Computed values

At the GGA-PBEsol level, a Lu-for-Nb substitution (Lu_Nb) in monoclinic niobium tetratelluride [C2/c] (sublattice concentration 1/8) shows a lattice constant a of 9.180 Å, a b-axis lattice constant of 9.179 Å, a lattice constant c of 6.886 Å, an average distance from the impurity site to the 8 nearest atoms of 2.993 Å and a ΔV_atom/V_atom of 0.759 %.
According to r²SCAN, trigonal Cd2ZnSe3 [P31m] has a lattice constant a of 7.304 Å, a lattice constant c of 6.930 Å, a ρ of 5.468 g/cm3, a mean NN distance of 2.538 Å and a minimum nearest-neighbour distance of 2.456 Å.
According to r2SCAN+rVV10, rhombohedral ScGe2BiTe5 [R3m] has a lattice constant a of 4.179 Å and a lattice constant c of 54.29 Å.
According to r²SCAN, a Ta-for-Ti substitution (Ta_Ti) (site 1 of 2) in monoclinic HfZrTi2Si8 [Pm] (sublattice concentration 1/4) has a lattice constant a of 7.206 Å, a b-axis lattice constant of 3.618 Å, a lattice constant c of 7.327 Å, an average distance from the impurity site to the 10 nearest atoms of 2.736 Å and a ΔV_atom/V_atom of 0.154 %.
At the HSE level, a S-for-O substitution (S_O) (site 4 of 4) in Dion–Jacobson CsBiNb2O7 (with 7.14% sulfur) shows a lattice constant a of 11.53 Å, a b-axis lattice constant of 5.628 Å, a lattice constant c of 5.726 Å, an average distance from the impurity site to the 2 nearest atoms of 2.440 Å and a ΔV_atom/V_atom of 7.257 %.
At the r²SCAN level, a sheet of LuScS2Br2 shows a lattice constant a of 3.852 Å, a b-axis lattice constant of 5.182 Å and a z_max − z_min of the atomic positions of 5.961 Å.
According to HSE, Ba3Sc4O9 [R-3m] has a lattice constant a of 5.787 Å, a lattice constant c of 23.85 Å, a ρ of 5.300 g/cm3, a mean NN distance of 2.193 Å and a mean nearest-neighbour (NN) distance of barium for a coordination number of 9 of 2.894 Å.
At the r²SCAN level, tetragonal TiRhPdGa [I-4m2] shows a lattice constant a of 3.984 Å and a lattice constant c of 7.245 Å.